Computed values

compound	symmetry	method	volume [Å3/atom]
Ba3La4O9	R3	MACE-MPA-0 (machine-learned potential)	20.1